DFT results

BaAu6Bi2 (Immm) by r2SCAN+rVV10 -> electrons per atom (filled shells, Ba 5p) 6.0, band centre from the Fermi level (filled shells, Ba 5p) -13.60 eV, electrons per atom (filled shells, Au 5d) 9.7, band centre from the Fermi level (filled shells, Au 5d) -4.33 eV, electrons per atom (filled shells, Bi 6s) 1.9, band centre from the Fermi level (filled shells, Bi 6s) -11.03 eV
Nb4SiC2As (P-6m2) by DFT (r2SCAN) -> energy of formation -0.67 eV/atom
CsCl-type VRu by DFT (r2SCAN) -> states at the Fermi level per eV per atom of its element (V 3d) 1.29, states at the Fermi level per eV per atom of its element (Ru 4d) 0.58
SrTaIr (P4/nmm) by DFT (r2SCAN) -> bulk modulus 60 GPa